Calculated properties

## orthorhombic Fe5GaSn2 (Cmmm, orthorhombic)
r²SCAN results
remark: doubtful: it includes the strain energy of another functional's geometry
alloy formation enthalpy from the Cmmm parent compounds Fe5Ga3 and Fe5Sn3: 4.426 meV atom⁻¹